Simulation summary

Q: What does rev-vdW-DF2 give for HfO$_{4}$Pt in I4$_{1}$md, tetragonal?
A: The heat of formation is -2.15 eV/atom.

Q: What does GGA-PBEsol give for AgCo$_{2}$Cu in Cm, monoclinic?
A: The magnetization M is 0.77 μB/atom.

Q: What does PET-OMat-S (machine-learned potential) give for Cu$_{4}$Nb in R$\bar{3}$m, rhombohedral?
A: The average volume per atom is 13.5 Å^3/atom.

Q: What does HSE03 give for delta-NW?
A: The calculated band gap E$_{g}$ is 0.00 eV.

Q: What does PET-OMat-S (machine-learned potential) give for Na2SnSeTe in P21/m?
A: The VRH shear modulus G is 7.20 GPa, the Young's modulus (Voigt–Reuss–Hill average) is 18.18 GPa, the Poisson's ratio (Voigt–Reuss–Hill average) is 0.262, the polycrystalline longitudinal elastic wave velocity v$_{l}$ is 2.474 km/s, the transverse acoustic velocity v$_{T}$ in polycrystalline form is 1.405 km/s and the Debye temperature Θ$_{D}$ from the average sound velocity is 143.8 K.

Q: What does DFT-LDA give for GaY$_{4}$Zn$_{3}$ in R$\bar{3}$m, rhombohedral (under 3 GPa)?
A: The calculated band gap E$_{g}$ is 0.00 eV.

Task: estimate the r²SCAN result for C$_{4}$TaZr$_{3}$ in Pm$\bar{3}$m, cubic.
Answer: average volume per atom 12.5 Å^3/atom

Task: estimate the GGA-PBEsol result for PtRu in R$\bar{3}$m, rhombohedral.
Answer: c$_{13}$ 186.8 GPa, c$_{33}$ 590.6 GPa, c$_{44}$ 172.3 GPa, Poisson's ratio (Voigt–Reuss–Hill average) 0.284, polycrystalline longitudinal elastic wave velocity v$_{l}$ 5.549 km/s and transverse acoustic velocity v$_{T}$ in polycrystalline form 3.050 km/s